Calculated properties

DLPNO-CCSD(T)/CBS//B3LYP-D4 plus ωB97M-V/SMD solvation predicts that the aqueous cleavage of the In-P bond of In(OH)2(H2O)-PH2 (a cluster model of InP) by OH⁻ (3 further explicit waters, etchant at 1 mol/L, hydrolysis) (remark: this method missed its lab check; the change with temperature is unreliable; the metal has fewer neighbors than in many solids, so may react far more easily than its film; the metal may hold too few waters; ωB97M-V's barriers on metals are below measured ones) has a log10 of the Eyring rate constant per bond (s⁻¹) at 80 °C and 1 M etchant of -3.2.
PBEsol on r2SCAN geometries gives dissolved K in Ta2C in P-3m1 (rich limits set by the pure elements or spontaneous vacancies, ignoring other compounds) (remark: the same calculation in r2SCAN missed its lab check) a Ta-rich equilibrium activation enthalpy of diffusion via V_Ta, with its most stable site as the zero of energy of 7.75 eV and a C-rich equilibrium activation enthalpy of diffusion via V_Ta, with its most stable site as the zero of energy of 6.75 eV.
HSE06 predicts that a substitutional gold impurity at the germanium site (Au_Ge) in tetragonal GeO2 (charge -1, spin 1, about D2h symmetry, nucleus: O with 2 Ge at 1.81 Å and 1 Au at 2.07 Å, 2.07 Å from the atom with the most spin, mean of 2 alike) has a ¹⁷O isotropic hyperfine coupling constant of -71.6 MHz, a uniaxial hyperfine constant b of the oxygen-17 nucleus (A∥ = a + 2b) of -10.2 MHz, an electric quadrupole interaction constant eQV_zz/h of O-17 of 8.32 MHz, an asymmetry of the EFG tensor of 0.13, a local spin population from Voronoi analysis of 0.120 electrons and a s contribution to the site's PAW-sphere spin magnetisation of 0.016 electrons.
LDA predicts that a parallel bilayer of CdI2-type ZnBr2 on SnSe2 sliding from AbC AbC to AbC BcA stacking (sites lettered from the bottom, anions in capitals, strained to a common lattice) (remark: not checked against measurements) has a lattice const. of 3.721 angstrom, an electrostatic potential step change (top − bottom, in vacuum) of -22.1 mV, an out-of-plane 2D switchable polarisation (magnitude of ΔP_z/2) of 0.098 pC/m, a sliding barrier starting from the AbC AbC stacking configuration of 18.50 meV per unit cell, a sliding energy barrier per unit area, starting from AbC AbC stacking of 1.543 meV/Å^2 and a sliding energy barrier from AbC BcA stacking of 7.21 meV per unit cell.
r2SCAN with half a core hole gives an O atom (neighbours Zn at 1.93 Å (which has 5 O), Ga at 1.94 Å (3 O), Zn at 2.10 Å (4 O), Zn at 2.10 Å (4 O); 3.27 Å from the defect) at an O vacancy (charge 0; the missing O was bonded to 2 Ga and 2 Zn; nearest metals Zn at 1.5 Å, Ga at 1.5 Å, Zn at 2.3 Å, Ga at 2.3 Å and Ga at 3.5 Å) in amorphous In-Ga-Zn-O (In:Ga:Zn = 1:3:2) (broadening = 1 eV, energy calibrated to expt. ZnO peak) (remark: such values missed their lab check; a learned potential made the glass) a leading-edge position of the O K-edge XAS at σ_abs = 0.25 Mb of 532.01 eV, a spectral centroid E_c of the oxygen K-edge absorption in the range 528 to 548 eV of 538.85 eV, an energy of the 1st of 2 peaks in the oxygen K-edge X-ray absorption spectrum of 535.0 eV and an O K-edge absorption peak energy (2nd of 2 peaks) of 543.9 eV.
HSE06 gives Sr on Hf's site next to interstitial Cu in monoclinic HfO2 in P21/c (charge 0, spin 1/2, about C1 symmetry, nucleus: Cu with 4 O at 1.90 to 1.93 Å and 2 Hf at 2.55 Å, part of the defect and with the most spin) (remark: transition-metal guests' couplings missed their lab check; the orbital term is left out, and may be large) a ⁶³Cu anisotropic hyperfine constant b (A∥ = a + 2b) of -255 MHz.
HSE06 predicts that the oxygen vacancy with 2 added hydrogen atoms near the interface of SiO2 deposited on 4H-SiC(11-20) (at a depth of 0.6 Å in amorphous SiO2 from interface 1) (remark: one site in one model; the passivant doesn't stay bonded at the defect) has an integrated spin density in charge state 0 of 0.00 Bohr magnetons.
DD-r2SCAN gives a substitutional oxygen impurity at the arsenic site (O_As) in cubic AlAs (spin-polarized, total moment 0 μB at charge state +1 and 1 μB at charge state 0) (remark: other motions may carry the capture; such barriers missed their lab check, and real ones can be far lower) a Marcus barrier for conduction-band electron capture by the +1 charge state of 0.07 eV.